Computed values

PBEsol predicts that the point defect As(Si) in Zr₃SiC in #63 (dopant: As, 16.7%) has an average DOS within approximately ±0.4 eV of the Fermi level of 0.607 states/eV per atom.
r2SCAN gives Cr3W3Pt2 in R32 an average DOS within approximately ±0.4 eV of the Fermi level of 0.785 states/eV per atom, a DOS spin polarization near EF of 6.98 % and a highest spin moment of any atom of 1.790 Bohr magnetons.
LDA gives SrHg₂InSb in #12 (remark: doubtful: it includes the strain energy of another functional's geometry) a formation energy from the elements of -0.43 eV/atom.
r2SCAN predicts that LaPd₄Al₂ in #139 has an average DOS within approximately ±0.4 eV of the Fermi level of 0.411 states/eV per atom.
r2SCAN gives Cs2OsO2Cl4 in I4/mmm a direction-averaged hole mass mh (harmonic mean) of 2.765 m_0.
r²SCAN+rVV10 predicts that a (110)-oriented surface of Ir₃InAl₂ in #123 (slab thickness = 6.3 Å) has a calculated energy gap of 0.00 eV.
PBEsol gives the point defect Be(Ga) (2-fold site) in iron trigallide in #136 (1 out of 24) a lattice parameter along the a axis of 6.148 Å, a c-axis length of 6.435 Å, a mean dopant–neighbour distance over the 2 closest atoms of 2.274 Å and a per-atom volume change ΔV/V0 of -1.291 %.
PET-MAD-S 1.6 (machine-learned potential) gives a neutral Pt vacancy (site 3 of 4) in Zr2NbPt9 in P4/mmm (24-atom cell, from the pure elements) a ΔEf of 2.19 eV.
PBEsol predicts that a (010)-oriented surface of Rb₂PdO₂ in #71 (slab thickness = 12.3 Å) has a surface energy γ of 0.74 J/m2.
HSE06 predicts that a neutral H interstitial in Ta2AlC in R3m (28-atom cell) has an average DOS within approximately ±0.4 eV of the Fermi level of 0.262 states/eV per atom.
r2SCAN gives the point defect Nb(Ta) (site 1 of 3) in Ta₅Al₃ in #65 (1 out of 20) a lattice parameter along the a axis of 8.559 Å, a length of lattice vector b of 8.706 Å, a c-axis length of 3.655 Å, a mean dopant–neighbour distance over the 12 closest atoms of 2.916 Å and a per-atom volume change ΔV/V0 of 0.045 %.
PBEsol predicts that NaLiMnI4 in I-4 (remark: doubtful) has a me* of 6.88 m_0.